Computed values

bare Ru(0001), reaction Hf(NMe2)4 → Hf(NMe2)3* + NMe2* (Hf(NMe2)4 = tetrakis(dimethylamido)hafnium) at a full inhibitor layer of diethyl disulfide (bound by Et2S2 → 2 C2H5S*; 2.5 per nm²), less one molecule per cell,, 1.57 nm² cell, gas at 10 Pa | transition-state theory on r2SCAN+rVV10 (remark: not checked against measurements; with estimated vibrations) | log10 of the pre-exponential factor for the reaction from the adsorbed state in s⁻¹ at 250 °C: 13.1 | common logarithm of the forward reaction rate coefficient (per second, from the adsorbed state) at 250 °C: 7.7
W(110) (clean surface), reaction Mo(NtBu)2(NMe2)2 → Mo(NtBu)2(NMe2)* + NMe2* (Mo(NtBu)2(NMe2)2 = bis(tert-butylimido)bis(dimethylamido)molybdenum) at a full inhibitor layer of aniline (bound by aniline → C6H6N* + ½ H2; 2.7 per nm²), less one molecule per cell,, 1.48 nm² cell, gas at 10 Pa | transition-state theory on r2SCAN+rVV10 (remark: not checked against measurements; an unconfirmed saddle; with estimated vibrations) | log10 of the pre-exponential factor for the reaction from the adsorbed state in s⁻¹ at 250 °C: 9.3 | common logarithm of the forward reaction rate coefficient (per second, from the adsorbed state) at 250 °C: 0.3
aminated (001) surface of monoclinic HfO$_2$ with bridging NH$_2$ and OH densities of 3.8 and 3.8 nm⁻², respectively, reaction O-H* + MoO2Cl2 → O-MoO2Cl* + HCl, 1.06 nm² cell, gas at 10 Pa | transition-state theory on r2SCAN+rVV10 (remark: this method missed its lab check on sticking probabilities; a lower path may exist; the products lie above the transition state; the saddle may be that of another motion; the slab has a lower form; with estimated vibrations) | log10 of the pre-exponential factor for the reaction from the adsorbed state in s⁻¹ at 250 °C: 13.1 | common logarithm of the forward reaction rate coefficient (per second, from the adsorbed state) at 250 °C: 1.5
bare (100) face of TiN, reaction [C2HN3]H* + RuO4 → [C2HN3]ORuO2(OH)* at a full inhibitor layer of 1,2,4-triazole (bound by triazole → C2H2N3* + ½ H2; 5.6 per nm²), 1.78 nm² cell, gas at 10 Pa | transition-state theory on r2SCAN+rVV10 (remark: not checked against measurements; with estimated vibrations) | log10 of the pre-exponential factor for the reaction from the adsorbed state in s⁻¹ at 250 °C: 10.8 | common logarithm of the forward reaction rate coefficient (per second, from the adsorbed state) at 250 °C: -3.0
methylated amorphous SiO2 (a model of SiOCH), with 2.8 Si-CH3 and 1.4 OH per nm², reaction O-H* + Si(nBu)(OH)3 → O-Si(nBu)(OH)2* + H2O (Si(nBu)(OH)3 = butyltrihydroxysilane), 1.45 nm² cell, gas at 10 Pa | transition-state theory on r2SCAN+rVV10 (remark: this method missed its lab check on sticking probabilities; one patch of a glass that a learned potential made; the slab may have a lower form) | log10 of the pre-exponential factor for the reaction from the adsorbed state in s⁻¹ at 250 °C: 11.7 | common logarithm of the forward reaction rate coefficient (per second, from the adsorbed state) at 250 °C: -1.2
a-MoO$_3$ with 4.1 OH/nm² (Mo native oxide model), reaction Hf(NMe2)4 → Hf(NMe2)3* + NMe2* (Hf(NMe2)4 = tetrakis(dimethylamido)hafnium) at a full inhibitor layer of pyridine (bound by pyridine → C5H4N* + H*; 2.0 per nm²), 1.46 nm² cell, gas at 10 Pa | transition-state theory on r2SCAN+rVV10 (remark: not checked against measurements; a surface atom is drawn up, over an unknown barrier; from a constrained structure, not a true saddle; its electronic state is in doubt; one patch of a glass that a learned potential made; with estimated vibrations) | log10 of the pre-exponential factor for the reaction from the adsorbed state in s⁻¹ at 250 °C: 10.6 | common logarithm of the forward reaction rate coefficient (per second, from the adsorbed state) at 250 °C: 9.3
Cu(111) (clean surface), reaction [C4H7O2]* + Ru(tmm)(CO)3 → [C4H7O2]Ru(tmm)(CO)2* + CO (Ru(tmm)(CO)3 = tricarbonyl(trimethylenemethane)ruthenium) at a full inhibitor layer of butanoic acid (bound by nPrCOOH → C4H7O2* + ½ H2; 6.1 per nm²), 1.48 nm² cell, gas at 10 Pa | transition-state theory on r2SCAN+rVV10 (remark: not checked against measurements; from a constrained structure, not a true saddle; with estimated vibrations) | log10 of the pre-exponential factor for the reaction from the adsorbed state in s⁻¹ at 250 °C: 12.6 | common logarithm of the forward reaction rate coefficient (per second, from the adsorbed state) at 250 °C: -30.8
Mo(110) (clean surface), reaction [C8H18O3P]* + MoO2Cl2 → Cl* + [C8H18O3P]MoO2Cl* at a full inhibitor layer of octylphosphonic acid (bound by OctPO3H2 → PC8H18O3* + ½ H2; 5.9 per nm²), 1.54 nm² cell, gas at 10 Pa | transition-state theory on r2SCAN+rVV10 (remark: not checked against measurements; a structure isn't fully relaxed; from a constrained structure, not a true saddle; its electronic state is in doubt; with estimated vibrations) | log10 of the pre-exponential factor for the reaction from the adsorbed state in s⁻¹ at 400 °C: 11.5 | common logarithm of the forward reaction rate coefficient (per second, from the adsorbed state) at 400 °C: -22.7